Relaxed structures from a DFT study of a Ge dangling bond (backed by two Si and one Ge) near the interface of SiO2 on relaxed Si0.25Ge0.75(001)

They can include metastable forms and reference structures, such as a clean host or a free molecule. Learned potentials proposed many of the starting structures, and made any amorphous part.

A reaction's end (Ge70H6O72Si66), relaxed in r2SCAN:
214
Lattice="11.2212 0 0 0 11.2212 0 0.0683 0.5976 30.4881" pbc="T T T"
O 10.593 5.548 0.102
O 11.147 0.322 0.351
O 3.581 11.128 0.44
Ge 6.682 1.177 0.501
Ge 1.68 7.423 0.48
O 5.378 9.302 0.459
Si 4.802 4.822 0.712
Si 6.687 6.384 0.722
Si 0.979 1.491 0.816
Si 10.091 10.379 0.822
Si 9.643 4.491 0.89
Si 5.89 8.373 1.714
Si 2.77 0.379 1.82
Ge 5.678 2.939 1.927
Ge 2.914 5.817 1.869
Ge 8.351 0.19 2.03
Ge 0.107 8.647 1.954
Ge 11.056 3.037 2.112
Ge 8.319 5.753 2.318
Ge 4.182 1.607 3.328
Ge 1.463 4.41 3.33
Ge 4.306 7.266 3.283
Ge 7.055 9.823 3.32
Ge 1.589 10.027 3.312
Ge 9.87 7.275 3.416
Ge 9.716 1.596 3.52
Ge 7.021 4.196 3.586
Ge 0.045 0.137 4.745
Si 2.922 8.625 4.742
Ge 5.595 11.309 4.688
Si 2.836 3.009 4.753
Ge 5.577 5.748 4.788
Ge 0.037 5.788 4.775
Si 8.485 8.615 4.821
Si 8.443 2.943 4.988
Ge 1.444 1.598 6.131
Ge 1.48 7.226 6.122
Ge 7.07 7.171 6.141
Ge 7.003 1.49 6.189
Si 4.183 4.366 6.171
Si 9.867 4.384 6.201
Si 4.237 9.975 6.154
Si 9.863 9.981 6.169
Ge 2.852 0.159 7.543
Ge 5.64 8.596 7.538
Ge 0.036 2.986 7.568
Ge 5.595 2.962 7.551
Ge 2.827 5.775 7.561
Ge 8.466 5.768 7.576
Ge 0.035 8.597 7.558
Ge 8.47 11.347 7.579
Ge 4.21 1.58 9.01
Ge 9.848 1.577 8.991
Ge 7.056 4.335 8.982
Ge 1.445 4.363 9.003
Ge 4.23 7.198 8.974
Ge 9.838 7.199 9.003
Ge 1.459 9.976 8.998
Ge 7.059 9.954 8.997
Si 2.85 2.997 10.398
Si 8.475 2.971 10.38
Ge 11.222 5.742 10.401
Ge 5.616 5.754 10.374
Si 2.862 8.587 10.389
Si 8.44 8.59 10.392
Ge 0.03 11.377 10.413
Ge 5.643 11.378 10.402
Si 9.812 9.963 11.739
Ge 1.468 1.614 11.796
Ge 7.089 1.601 11.786
Si 9.827 4.33 11.775
Si 4.218 4.369 11.766
Ge 1.457 7.158 11.756
Ge 7.035 7.183 11.766
Si 4.243 9.964 11.755
Ge 8.431 5.726 13.139
Ge 11.186 8.545 13.086
Ge 11.247 3.011 13.217
Ge 5.662 3.055 13.157
Ge 2.83 5.717 13.203
Ge 5.592 8.573 13.186
Ge 2.911 11.389 13.15
Ge 8.489 11.368 13.182
Ge 1.395 9.96 14.416
Ge 4.344 1.611 14.577
Ge 9.847 1.604 14.633
Ge 9.84 7.089 14.552
Ge 4.145 7.187 14.633
Ge 7.088 9.924 14.575
Ge 1.452 4.345 14.73
Ge 7.008 4.462 14.675
Si 8.511 8.53 15.926
Si 2.669 8.597 15.914
Si 2.89 2.876 16.048
Si 8.434 3.023 15.985
Ge 0.087 11.35 15.952
Ge 5.762 11.37 15.996
Ge 11.246 5.822 16.14
Ge 5.579 5.919 16.133
Ge 3.775 10.371 17.027
Si 2.046 0.861 17.125
Si 10.311 9.515 17.104
Si 7.223 1.553 17.337
Si 0.839 7.846 17.256
Si 4.286 4.299 17.378
Si 7.065 7.39 17.425
Ge 9.906 4.21 17.491
H 10.926 3.165 17.972
O 8.433 0.902 18.275
O 7.75 6.284 18.392
Si 5.56 2.666 18.546
O 3.342 5.11 18.498
O 6.487 8.549 18.454
H 3.974 10.013 18.495
O 9.889 9.931 18.646
O 1.87 0.803 18.787
O 1.024 7.743 18.909
O 4.383 1.6 18.983
Si 8.89 5.509 19.234
Si 9.009 11.079 19.371
O 0.924 5.252 19.61
Si 2.938 1.597 19.714
Si 2.407 4.646 19.74
O 2.298 3.062 19.799
O 9.958 6.614 19.778
O 6.231 3.183 19.929
Si 6.648 9.163 19.948
Si 0.34 6.721 19.964
O 7.7 10.384 20.033
O 9.967 0.609 20.462
O 8.157 4.846 20.528
O 5.204 9.696 20.488
H 10.928 3.165 20.955
Si 6.712 4.279 20.995
O 5.585 5.44 21.041
O 7.143 8.014 20.999
O 3.174 1.03 21.193
O 2.989 5.119 21.161
O 3.954 7.517 21.264
O 0.686 7.146 21.479
H 10.848 3.436 21.642
Si 4.221 5.984 21.703
Si 4.409 8.998 21.727
Si 10.55 11.46 21.939
O 10.065 9.934 22.149
O 3.119 9.845 22.185
O 0.938 11.468 22.192
O 6.847 3.517 22.401
Si 2.548 11.359 22.375
Si 6.928 8 22.609
O 5.523 8.783 22.914
O 9.864 1.203 23.033
Si 0.51 6.894 23.062
O 6.902 6.485 23.158
O 4.223 5.838 23.313
O 11.041 5.468 23.381
O 8.132 8.704 23.378
Si 9.664 9.139 23.484
O 10.729 7.97 23.706
O 3.09 0.647 23.813
O 1.931 7.007 23.81
Si 6.557 3.067 23.919
O 5.174 2.254 24.06
O 9.857 3.444 24.335
Si 9.31 1.946 24.353
O 7.7 2.019 24.366
Si 3.212 6.31 24.49
Si 10.143 4.982 24.637
Si 7.18 5.933 24.661
O 6.56 4.436 24.808
O 8.782 5.835 24.828
O 9.703 10.068 24.768
Si 4.074 1.39 24.87
O 2.798 5.014 25.346
O 3.94 7.391 25.441
O 9.794 1.217 25.716
O 3.174 2.437 25.701
O 6.54 7.005 25.709
O 4.764 11.59 25.941
O 10.98 5.125 26.005
Si 10.233 10.909 25.998
O 0.627 10.803 26.117
Si 3.216 3.879 26.406
Si 5.198 7.6 26.438
O 5.227 9.167 26.866
O 4.659 4.189 27.063
Si 4.517 10.594 27.212
O 9.588 10.283 27.346
O 2.911 10.443 27.376
Si 1.43 11.039 27.51
O 2.188 3.86 27.628
Si 10.737 5.083 27.593
O 1.335 1.389 27.834
O 5.013 6.714 27.782
O 9.233 5.592 27.938
O 10.947 3.568 28.172
Si 5.242 5.163 28.207
O 6.806 4.761 28.326
O 0.585 6.11 28.261
Si 1.185 2.881 28.405
O 5.05 11.176 28.649
Si 10.302 9.753 28.696
O 0.641 10.227 28.671
O 10.338 8.156 28.888
Si 8.075 5.437 29.055
Si 0.187 7.082 29.501
O 4.524 4.966 29.644
H 7.438 2.322 29.744
O 7.538 6.837 29.725
O 9.494 10.405 29.929
O 1.578 2.859 29.965
O 8.673 4.482 30.241
Si 5.106 11.345 30.286
H 2.753 9.042 30.438

A reaction's end (Ge70H6O72Si66), relaxed in r2SCAN:
214
Lattice="11.2212 0 0 0 11.2212 0 0.0683 0.5976 30.4881" pbc="T T T"
O 10.566 5.572 0.099
O 11.138 0.317 0.348
O 3.575 11.122 0.439
Ge 6.676 1.174 0.499
Ge 1.67 7.422 0.475
O 5.375 9.298 0.454
Si 4.795 4.817 0.705
Si 6.682 6.377 0.716
Si 0.972 1.485 0.808
Si 10.083 10.372 0.818
Si 9.638 4.494 0.887
Si 5.884 8.367 1.709
Si 2.761 0.374 1.816
Ge 5.669 2.935 1.923
Ge 2.906 5.812 1.861
Ge 8.344 0.185 2.025
Ge 0.098 8.642 1.952
Ge 11.053 3.036 2.102
Ge 8.308 5.746 2.318
Ge 4.174 1.601 3.323
Ge 1.458 4.405 3.325
Ge 4.298 7.26 3.276
Ge 7.047 9.817 3.315
Ge 1.58 10.022 3.308
Ge 9.86 7.269 3.413
Ge 9.711 1.595 3.51
Ge 7.01 4.189 3.583
Ge 0.035 0.132 4.74
Si 2.828 3.002 4.748
Si 2.913 8.617 4.737
Ge 5.586 11.302 4.682
Ge 5.565 5.742 4.785
Ge 0.028 5.781 4.769
Si 8.476 8.608 4.817
Si 8.434 2.936 4.981
Ge 1.436 1.592 6.125
Ge 1.471 7.218 6.116
Ge 7.06 7.165 6.136
Si 4.227 9.968 6.149
Ge 6.995 1.482 6.183
Si 4.172 4.358 6.167
Si 9.857 4.377 6.194
Si 9.853 9.975 6.164
Ge 2.842 0.151 7.538
Ge 5.585 2.953 7.545
Ge 5.629 8.588 7.533
Ge 0.025 2.978 7.559
Ge 2.815 5.766 7.556
Ge 8.455 5.76 7.571
Ge 0.025 8.588 7.552
Ge 8.459 11.338 7.574
Ge 4.199 1.572 9.004
Ge 9.842 1.567 8.983
Ge 7.047 4.326 8.975
Ge 1.428 4.356 8.997
Ge 4.218 7.189 8.967
Ge 9.827 7.191 8.999
Ge 7.047 9.946 8.992
Ge 1.449 9.965 8.992
Si 2.83 2.986 10.386
Si 8.471 2.963 10.368
Ge 5.603 5.743 10.366
Ge 11.207 5.734 10.4
Si 2.851 8.576 10.383
Si 8.427 8.581 10.387
Ge 5.632 11.369 10.398
Ge 11.239 11.362 10.408
Si 4.231 9.951 11.749
Si 9.798 9.952 11.739
Ge 1.457 1.598 11.79
Ge 7.087 1.593 11.771
Si 9.812 4.32 11.774
Si 4.195 4.359 11.751
Ge 1.442 7.153 11.754
Ge 7.021 7.172 11.759
Ge 5.648 3.045 13.124
Ge 8.409 5.716 13.139
Ge 11.171 8.535 13.091
Ge 2.901 11.375 13.145
Ge 11.234 2.994 13.208
Ge 2.816 5.709 13.197
Ge 5.58 8.559 13.182
Ge 8.478 11.36 13.18
Ge 1.378 9.957 14.419
Ge 4.367 1.586 14.55
Ge 9.831 1.597 14.636
Ge 9.822 7.071 14.556
Ge 4.126 7.181 14.632
Ge 7.083 9.903 14.57
Ge 1.452 4.316 14.714
Ge 6.954 4.463 14.657
Si 8.358 3.006 15.944
Si 8.506 8.522 15.935
Si 2.642 8.581 15.912
Si 2.937 2.856 16.01
Ge 0.082 11.349 15.966
Ge 5.747 11.336 15.991
Ge 11.211 5.772 16.141
Ge 5.555 5.934 16.156
Ge 3.753 10.353 17.032
Si 2.061 0.875 17.106
Si 10.31 9.502 17.115
Si 7.21 1.518 17.325
Si 0.82 7.803 17.254
Si 4.295 4.292 17.413
Si 7.034 7.432 17.448
Ge 9.751 4.216 17.473
H 1.493 4.087 17.568
H 1.167 3.512 17.902
H 10.604 3.078 18.045
O 8.441 0.883 18.248
Si 5.582 2.656 18.546
O 7.684 6.357 18.471
O 6.461 8.615 18.457
H 3.952 10.01 18.506
O 3.371 5.034 18.601
O 9.887 9.917 18.659
O 1.862 0.896 18.765
O 1.041 7.678 18.899
O 4.381 1.623 18.986
Si 8.841 5.54 19.24
Si 9.017 11.085 19.369
Si 2.954 1.588 19.745
O 0.924 5.212 19.73
O 9.962 6.601 19.758
O 6.279 3.167 19.917
Si 2.418 4.619 19.855
O 2.342 3.039 20.029
Si 0.339 6.7 19.986
Si 6.644 9.199 19.964
O 7.705 10.413 20.049
O 9.986 0.624 20.446
O 5.209 9.73 20.531
O 8.163 4.857 20.552
Si 6.727 4.258 21.004
O 7.148 8.035 20.996
O 5.581 5.395 21.061
O 3.225 0.893 21.16
O 2.98 5.169 21.253
O 4.022 7.519 21.283
O 0.657 7.203 21.483
Si 4.256 5.992 21.75
Si 4.438 9.001 21.769
Si 10.569 11.478 21.927
O 10.055 9.966 22.151
O 0.959 11.455 22.179
O 3.126 9.793 22.263
O 6.87 3.481 22.399
Si 2.564 11.317 22.385
Si 6.957 7.998 22.61
O 5.566 8.793 22.945
O 9.917 1.26 23.007
O 6.922 6.476 23.142
Si 0.524 6.938 23.068
O 11.029 5.525 23.38
O 4.277 5.868 23.363
O 8.177 8.668 23.38
Si 9.686 9.167 23.494
O 10.795 8.045 23.744
O 3.1 0.66 23.806
O 1.96 7.012 23.788
Si 6.587 3.05 23.924
O 5.2 2.244 24.069
Si 9.345 1.974 24.338
O 9.84 3.489 24.319
O 7.731 1.999 24.366
Si 3.221 6.322 24.507
Si 10.142 5.02 24.635
Si 7.185 5.935 24.654
O 6.597 4.426 24.8
O 8.787 5.876 24.845
O 9.673 10.124 24.761
Si 4.085 1.392 24.869
O 2.787 5.018 25.342
O 3.914 7.403 25.483
O 9.858 1.26 25.701
O 3.186 2.445 25.692
O 6.519 7 25.69
O 4.764 11.59 25.942
O 10.986 5.138 26.001
Si 10.247 10.94 25.99
O 0.638 10.787 26.107
Si 3.219 3.886 26.4
Si 5.198 7.605 26.447
O 5.244 9.172 26.872
O 4.663 4.209 27.046
Si 4.523 10.593 27.213
O 9.596 10.323 27.34
O 2.917 10.432 27.376
Si 1.438 11.032 27.5
O 2.198 3.856 27.627
Si 10.739 5.079 27.588
O 1.344 1.385 27.812
O 5.035 6.723 27.797
O 9.234 5.584 27.936
O 10.952 3.56 28.155
Si 5.248 5.165 28.205
O 6.808 4.751 28.326
O 0.585 6.1 28.27
Si 1.19 2.874 28.392
O 5.05 11.182 28.649
Si 10.304 9.763 28.683
O 0.644 10.234 28.667
O 10.341 8.163 28.853
Si 8.077 5.429 29.052
Si 0.176 7.088 29.492
O 4.522 4.958 29.636
H 7.431 2.319 29.742
O 7.539 6.829 29.723
O 9.493 10.395 29.924
O 1.574 2.845 29.954
O 8.675 4.474 30.239
Si 5.102 11.344 30.286
H 2.745 9.042 30.438

A reaction's end (Ge70H6O72Si66), relaxed in r2SCAN:
214
Lattice="11.2212 0 0 0 11.2212 0 0.0683 0.5976 30.4881" pbc="T T T"
O 10.594 5.549 0.104
O 11.147 0.322 0.351
O 3.581 11.129 0.44
Ge 6.682 1.177 0.501
Ge 1.681 7.424 0.482
O 5.379 9.302 0.459
Si 4.803 4.822 0.712
Si 6.688 6.385 0.721
Si 0.978 1.491 0.815
Si 10.091 10.379 0.824
Si 9.643 4.491 0.891
Si 5.89 8.374 1.715
Si 2.77 0.381 1.819
Ge 5.678 2.94 1.927
Ge 2.915 5.817 1.87
Ge 8.351 0.191 2.031
Ge 0.108 8.648 1.955
Ge 11.056 3.037 2.112
Ge 8.319 5.754 2.318
Ge 4.182 1.607 3.328
Ge 1.463 4.41 3.33
Ge 4.307 7.267 3.283
Ge 7.054 9.823 3.321
Ge 1.589 10.028 3.312
Ge 9.87 7.275 3.417
Ge 9.716 1.597 3.521
Ge 7.022 4.197 3.586
Ge 0.045 0.137 4.746
Si 2.922 8.625 4.743
Ge 5.595 11.309 4.688
Si 2.836 3.01 4.753
Ge 5.577 5.749 4.789
Ge 0.038 5.788 4.775
Si 8.485 8.615 4.821
Si 8.444 2.944 4.988
Ge 1.444 1.598 6.131
Ge 1.48 7.226 6.122
Ge 7.07 7.171 6.141
Ge 7.003 1.49 6.189
Si 4.183 4.367 6.171
Si 9.867 4.385 6.201
Si 4.237 9.976 6.154
Si 9.863 9.982 6.169
Ge 2.853 0.16 7.543
Ge 5.64 8.596 7.538
Ge 0.036 2.986 7.568
Ge 5.595 2.963 7.551
Ge 2.827 5.776 7.561
Ge 8.466 5.768 7.577
Ge 0.035 8.597 7.558
Ge 8.47 11.347 7.579
Ge 4.21 1.581 9.01
Ge 9.848 1.578 8.991
Ge 7.056 4.336 8.982
Ge 1.446 4.363 9.003
Ge 4.23 7.199 8.974
Ge 9.838 7.199 9.003
Ge 1.46 9.976 8.998
Ge 7.059 9.954 8.997
Si 2.85 2.998 10.398
Si 8.476 2.972 10.38
Ge 11.222 5.742 10.401
Ge 5.616 5.755 10.374
Si 2.863 8.588 10.389
Si 8.441 8.59 10.392
Ge 0.03 11.378 10.413
Ge 5.644 11.378 10.401
Si 9.812 9.963 11.739
Ge 1.468 1.614 11.796
Ge 7.089 1.601 11.786
Si 9.827 4.33 11.775
Si 4.218 4.37 11.766
Ge 1.457 7.159 11.755
Ge 7.035 7.183 11.766
Si 4.243 9.965 11.755
Ge 8.431 5.726 13.139
Ge 11.186 8.545 13.086
Ge 11.247 3.011 13.216
Ge 5.662 3.055 13.157
Ge 2.831 5.718 13.202
Ge 5.592 8.573 13.185
Ge 2.912 11.389 13.15
Ge 8.489 11.368 13.181
Ge 1.395 9.96 14.416
Ge 4.345 1.611 14.577
Ge 9.847 1.604 14.632
Ge 9.84 7.09 14.552
Ge 4.146 7.187 14.633
Ge 7.089 9.924 14.574
Ge 1.452 4.346 14.729
Ge 7.008 4.462 14.675
Si 8.511 8.531 15.926
Si 2.669 8.597 15.914
Si 2.89 2.876 16.047
Si 8.434 3.023 15.984
Ge 0.088 11.35 15.951
Ge 5.763 11.37 15.995
Ge 11.246 5.823 16.139
Ge 5.579 5.919 16.133
Ge 3.776 10.372 17.026
Si 2.046 0.861 17.124
Si 10.312 9.516 17.104
Si 7.224 1.553 17.337
Si 0.839 7.847 17.256
Si 4.286 4.299 17.377
Si 7.066 7.39 17.424
Ge 9.907 4.21 17.49
H 10.927 3.164 17.97
O 8.432 0.903 18.277
O 7.752 6.283 18.39
Si 5.559 2.666 18.546
O 3.343 5.109 18.498
O 6.486 8.547 18.454
H 3.975 10.014 18.495
O 9.891 9.934 18.646
O 1.869 0.803 18.786
O 1.024 7.743 18.909
O 4.382 1.599 18.981
Si 8.89 5.508 19.233
Si 9.009 11.08 19.372
O 0.925 5.252 19.609
Si 2.938 1.596 19.713
Si 2.407 4.645 19.74
O 2.298 3.061 19.799
O 9.959 6.612 19.777
O 6.229 3.183 19.929
Si 6.649 9.162 19.948
Si 0.34 6.72 19.964
O 7.701 10.382 20.032
O 9.965 0.611 20.465
O 8.156 4.845 20.527
O 5.205 9.696 20.488
H 10.912 3.178 20.953
Si 6.711 4.279 20.994
O 5.585 5.44 21.041
O 7.142 8.012 20.998
O 3.174 1.028 21.191
O 2.989 5.117 21.161
O 3.952 7.516 21.261
O 0.685 7.145 21.479
H 10.855 3.444 21.644
Si 4.221 5.985 21.702
Si 4.407 8.997 21.725
Si 10.55 11.461 21.941
O 3.118 9.843 22.183
O 10.064 9.936 22.151
O 0.939 11.468 22.19
O 6.846 3.516 22.4
Si 2.548 11.358 22.373
Si 6.927 7.999 22.608
O 5.521 8.781 22.913
O 9.868 1.206 23.037
Si 0.507 6.893 23.062
O 6.902 6.484 23.158
O 4.222 5.841 23.313
O 11.035 5.467 23.379
O 8.13 8.704 23.377
Si 9.662 9.139 23.485
O 10.727 7.969 23.705
O 3.091 0.646 23.812
O 1.927 7.003 23.811
Si 6.557 3.067 23.919
O 5.174 2.252 24.059
O 9.858 3.444 24.346
Si 9.31 1.946 24.357
O 7.7 2.018 24.366
Si 3.211 6.309 24.49
Si 10.142 4.984 24.64
Si 7.178 5.932 24.662
O 6.559 4.435 24.808
O 8.78 5.835 24.832
O 9.698 10.066 24.77
Si 4.074 1.388 24.869
O 2.8 5.011 25.344
O 3.936 7.391 25.442
O 9.791 1.214 25.72
O 3.175 2.434 25.701
O 6.536 7.004 25.708
O 4.764 11.588 25.94
O 10.982 5.134 26.004
Si 10.23 10.907 26
O 0.625 10.8 26.118
Si 3.217 3.877 26.406
Si 5.195 7.599 26.438
O 5.225 9.165 26.868
O 4.659 4.186 27.063
Si 4.516 10.594 27.212
O 9.587 10.28 27.348
O 2.91 10.445 27.377
Si 1.428 11.039 27.509
O 2.188 3.859 27.627
Si 10.738 5.086 27.593
O 1.331 1.389 27.831
O 5.01 6.712 27.782
O 9.234 5.595 27.939
O 10.946 3.57 28.168
Si 5.243 5.162 28.207
O 6.807 4.763 28.325
O 0.588 6.11 28.264
Si 1.183 2.881 28.403
O 5.05 11.176 28.649
Si 10.302 9.752 28.698
O 0.64 10.228 28.672
O 10.339 8.156 28.891
Si 8.076 5.439 29.054
Si 0.189 7.082 29.504
O 4.526 4.964 29.644
H 7.439 2.324 29.745
O 7.539 6.839 29.725
O 9.494 10.404 29.931
O 1.576 2.859 29.963
O 8.673 4.484 30.241
Si 5.107 11.346 30.286
H 2.753 9.043 30.439

A reaction's end (Ge70H6O72Si66), relaxed in r2SCAN:
214
Lattice="11.2212 0 0 0 11.2212 0 0.0683 0.5976 30.4881" pbc="T T T"
O 10.62 5.536 0.116
O 11.147 0.317 0.356
O 3.585 11.133 0.436
Ge 6.688 1.177 0.495
Ge 1.694 7.429 0.487
O 5.382 9.305 0.456
Si 4.812 4.824 0.712
Si 6.694 6.39 0.721
Si 0.978 1.49 0.809
Si 10.095 10.375 0.837
Si 9.649 4.489 0.892
Si 5.895 8.379 1.713
Si 2.774 0.386 1.815
Ge 5.687 2.942 1.924
Ge 2.925 5.819 1.871
Ge 8.354 0.195 2.033
Ge 0.119 8.649 1.962
Ge 11.061 3.035 2.112
Ge 8.327 5.759 2.315
Ge 4.188 1.612 3.323
Ge 1.469 4.412 3.326
Ge 4.315 7.271 3.283
Ge 7.058 9.827 3.32
Ge 1.599 10.034 3.312
Ge 9.877 7.278 3.417
Ge 9.722 1.599 3.522
Ge 7.03 4.2 3.583
Ge 0.053 0.141 4.745
Ge 5.6 0.095 4.684
Si 2.843 3.015 4.75
Si 2.931 8.631 4.741
Ge 0.045 5.793 4.772
Ge 5.586 5.754 4.786
Si 8.492 8.621 4.819
Si 8.452 2.95 4.987
Ge 1.453 1.604 6.127
Ge 1.488 7.232 6.118
Ge 7.079 7.177 6.138
Ge 7.009 1.497 6.185
Si 4.19 4.372 6.168
Si 9.876 4.392 6.198
Si 4.245 9.983 6.151
Si 9.87 9.987 6.167
Ge 2.863 0.168 7.54
Ge 5.603 2.971 7.548
Ge 5.65 8.604 7.532
Ge 0.046 2.995 7.561
Ge 2.835 5.783 7.557
Ge 8.475 5.776 7.574
Ge 0.044 8.604 7.555
Ge 8.478 11.356 7.575
Ge 4.221 1.588 9.007
Ge 9.855 1.592 8.982
Ge 7.064 4.345 8.978
Ge 1.454 4.369 8.997
Ge 4.239 7.209 8.966
Ge 9.847 7.207 9.001
Ge 1.469 9.986 8.992
Ge 7.069 9.961 8.992
Si 2.861 3.007 10.393
Si 8.485 2.984 10.377
Ge 11.229 5.747 10.394
Ge 5.625 5.767 10.367
Si 2.874 8.597 10.382
Si 8.45 8.6 10.389
Ge 0.041 11.396 10.399
Ge 5.657 11.387 10.397
Ge 1.467 7.163 11.741
Si 4.256 9.974 11.748
Si 9.825 9.986 11.722
Ge 1.476 1.625 11.79
Ge 7.102 1.611 11.783
Si 9.833 4.343 11.776
Si 4.228 4.382 11.758
Ge 7.043 7.192 11.763
Ge 5.674 3.07 13.147
Ge 8.436 5.739 13.144
Ge 11.198 8.564 13.053
Ge 2.921 11.398 13.138
Ge 0.036 3.025 13.213
Ge 2.838 5.726 13.195
Ge 5.605 8.586 13.183
Ge 8.512 11.385 13.178
Ge 1.412 9.954 14.394
Ge 9.844 7.139 14.523
Ge 4.348 1.629 14.559
Ge 9.874 1.613 14.64
Ge 4.155 7.194 14.623
Ge 7.109 9.939 14.566
Ge 1.454 4.366 14.728
Ge 7.018 4.462 14.681
Si 2.683 8.604 15.907
Si 8.523 8.552 15.934
Ge 0.129 11.341 15.931
Si 2.898 2.887 16.042
Si 8.46 3.033 15.995
Ge 5.78 11.396 15.963
Ge 5.575 5.926 16.132
Ge 11.251 5.893 16.097
Ge 3.823 10.37 16.997
Si 2.099 0.846 17.103
Si 10.321 9.542 17.122
Si 7.207 1.574 17.332
Si 0.854 7.873 17.266
Si 4.265 4.321 17.384
Si 7.055 7.404 17.416
Ge 9.903 4.325 17.451
H 11.031 3.405 17.898
H 10.608 1.535 18.181
O 8.337 0.89 18.332
O 7.715 6.313 18.419
O 6.462 8.566 18.434
Si 5.568 2.712 18.538
O 3.28 5.094 18.497
H 4.026 10.022 18.465
H 11.073 1.331 18.718
O 9.886 9.976 18.657
O 1.955 0.747 18.771
O 1.051 7.723 18.915
O 4.41 1.65 19.02
Si 8.884 5.56 19.237
Si 8.966 11.077 19.408
Si 2.957 1.594 19.721
O 0.886 5.24 19.674
O 2.239 3.029 19.793
Si 2.366 4.617 19.752
O 9.953 6.671 19.769
O 6.302 3.218 19.891
Si 6.617 9.137 19.945
Si 0.334 6.734 19.981
O 7.686 10.335 20.069
O 9.882 0.596 20.542
O 8.181 4.888 20.547
O 5.172 9.669 20.481
Si 6.735 4.299 20.991
O 5.579 5.433 21.035
O 7.098 7.97 20.982
O 3.189 1.026 21.2
O 2.993 5.067 21.162
O 3.918 7.491 21.263
O 0.664 7.169 21.497
Si 4.209 5.96 21.698
Si 4.381 8.972 21.723
Si 10.542 11.447 21.982
O 3.099 9.831 22.182
O 10.094 9.916 22.203
O 0.939 11.477 22.167
O 6.851 3.516 22.389
Si 2.545 11.351 22.37
Si 6.907 7.973 22.595
O 5.502 8.755 22.905
O 9.904 1.206 23.088
Si 0.489 6.883 23.076
O 6.889 6.462 23.155
O 4.212 5.822 23.309
O 8.119 8.681 23.345
O 11.017 5.45 23.367
Si 9.646 9.111 23.515
O 3.083 0.634 23.814
O 1.915 6.983 23.815
O 10.71 7.943 23.752
Si 6.555 3.058 23.905
O 5.175 2.235 24.038
Si 9.309 1.94 24.394
O 7.7 2.016 24.356
O 9.868 3.432 24.414
Si 3.204 6.296 24.488
Si 10.139 4.984 24.646
Si 7.167 5.918 24.66
O 6.545 4.421 24.803
O 8.768 5.821 24.829
O 9.636 10.034 24.805
Si 4.077 1.377 24.86
O 2.804 5 25.349
O 3.929 7.384 25.433
O 3.187 2.426 25.697
O 6.527 6.994 25.703
O 9.751 1.188 25.758
O 4.769 11.579 25.931
O 10.99 5.18 26
Si 10.193 10.879 26.022
O 0.59 10.774 26.118
Si 3.226 3.866 26.407
Si 5.186 7.592 26.433
O 5.211 9.158 26.864
O 4.667 4.176 27.067
Si 4.506 10.589 27.204
O 9.565 10.255 27.376
O 2.896 10.451 27.357
Si 1.409 11.031 27.498
O 2.195 3.845 27.625
Si 10.746 5.103 27.587
O 1.305 1.384 27.808
O 5.003 6.706 27.777
O 9.243 5.611 27.939
O 10.945 3.579 28.144
Si 5.248 5.159 28.206
O 6.816 4.771 28.32
O 0.603 6.112 28.271
Si 1.174 2.876 28.388
O 5.038 11.17 28.642
Si 10.299 9.74 28.718
O 0.635 10.226 28.674
O 10.345 8.145 28.914
Si 8.083 5.448 29.051
Si 0.205 7.077 29.516
O 4.536 4.962 29.645
H 7.449 2.326 29.742
O 7.543 6.846 29.724
O 1.562 2.848 29.949
O 9.493 10.392 29.952
O 8.681 4.491 30.236
Si 5.108 11.346 30.278
H 2.763 9.05 30.442
